DFT results

Ge1 Sb1 Te3 (space group R3m); optB86b-vdW; formation energy -0.07 eV/atom
As1 Te1 Y2 (space group R-3m); r2SCAN+rVV10; total magnetic moment per atom 0.00 μB per atom
ZnIn2S4 (space group P21/m); r2SCAN+rVV10; density 4.39 g/cm³; energy relative to the most stable decomposition products 12 meV per atom; E_coh 3.58 eV/atom; vs experiment: ZnIn2S4 (layered hexagonal): density = 4.38 g/cm³
2H-WTe2; HSE; calculated minimum vertical gap between the valence and conduction bands 1.36 eV
I3 Rb1 (space group Pnma); r2SCAN+rVV10; total magnetic moment per atom 0.00 μB per atom
As2 Ba1 Fe2 (space group I4/mmm); r²SCAN; density 6.15 g/cm³; energy relative to the most stable decomposition products -90 meV per atom; E_coh 4.11 eV/atom; D(EF) 0.09 per eV per atom
Tb4CdO4Cl6 (space group P-3m1); vdW-DF-cx; formation energy -2.87 eV/atom
KAlSn (space group P4/nmm); phonons alone in PBEsol, at 300 K; electron λ_mfp(300 K) 8.9 nm